Calculated properties

r2SCAN run on (001)-oriented La5Ru2Sn surface (I4/mcm), terminated by half a plane of Sn over 2 La finished: outward relaxation of surface Sn atoms relative to the slab center = -0.13 angstrom
r2SCAN run on (001)-oriented Hf2Au surface (I4/mmm), terminated by half a plane of Au over Hf finished: outward relaxation of surface Au atoms relative to the slab center = -0.21 angstrom
r2SCAN run on (100)-oriented CaCl2-type PtO2 surface, terminated by O over Pt finished: outward relaxation of surface O atoms relative to the slab center = 0.03 angstrom
r2SCAN run on Mn4GaAl3 (Pmmm), (112) surface, ending in Mn4GaAl3 over Mn4GaAl3 finished: outward relaxation of surface Al atoms relative to the slab center = 0.12 angstrom, outward relaxation of surface Mn atoms relative to the slab center = 0.03 angstrom, outward relaxation of surface Ga atoms relative to the slab center = 0.13 angstrom
r2SCAN run on (010)-oriented BaBiO2Cl surface (Cmcm), terminated by Cl over Ba finished: outward relaxation of surface Cl atoms relative to the slab center = -0.40 angstrom
r2SCAN run on (100)-oriented Cu2ZnGeSe2S2 surface (Fmm2), terminated by half a plane of Cu2S2 over ZnGeSe2 finished: outward relaxation of surface S atoms relative to the slab center = 0.18 angstrom, outward relaxation of surface Cu atoms relative to the slab center = -0.49 angstrom
r2SCAN run on (10-10)-oriented FeTa3S6 surface (P6322), terminated by half a plane of Ta2S4 over FeTa2S4 finished: outward relaxation of surface S atoms relative to the slab center = 0.04 angstrom, outward relaxation of surface Ta atoms relative to the slab center = -0.31 angstrom
r2SCAN run on Sr4CaO5 (I4/m), (001) surface, ending in Sr4CaO5 over Sr4CaO5 finished: outward relaxation of surface O atoms relative to the slab center = -0.09 angstrom, outward relaxation of surface Sr atoms relative to the slab center = -0.01 angstrom, outward relaxation of surface Ca atoms relative to the slab center = -0.16 angstrom
r2SCAN run on (10-10)-oriented hexagonal Li3P surface (P63/mmc), terminated by half a plane of Li over Li2P finished: outward relaxation of surface Li atoms relative to the slab center = -0.07 angstrom
r2SCAN run on ZnSe2O5 (C2/c), (110) surface, ending in Se over O finished: outward relaxation of surface Se atoms relative to the slab center = -0.24 angstrom
r2SCAN run on (001)-oriented Rb2UO2Cl4·2H2O surface (P-1), terminated by OH over ClH finished: outward relaxation of surface O atoms relative to the slab center = 0.04 angstrom, outward relaxation of surface H atoms relative to the slab center = -0.15 angstrom
r2SCAN+rVV10 run on (010)-oriented Ca4BiNTe surface (Cmcm), terminated by 2 Ca over BiTe finished: outward relaxation of surface Ca atoms relative to the slab center = -0.07 angstrom
r2SCAN run on (001)-oriented PrPt surface (Cmcm), terminated by PrPt over PrPt finished: outward relaxation of surface Pr atoms relative to the slab center = -0.07 angstrom, outward relaxation of surface Pt atoms relative to the slab center = -0.15 angstrom
r2SCAN run on Cu2FeGeSe4 (I-42m), (001) surface, ending in half a plane of Cu over 2 Se finished: outward relaxation of surface Cu atoms relative to the slab center = -1.23 angstrom
r2SCAN run on (110)-oriented orthorhombic SnWO4 surface, terminated by O over O, O, W and O finished: outward relaxation of surface O atoms relative to the slab center = 0.07 angstrom
r2SCAN run on (001)-oriented HoBi2O4Cl surface (P4/mmm), terminated by half a plane of Cl over Bi finished: outward relaxation of surface Cl atoms relative to the slab center = -0.34 angstrom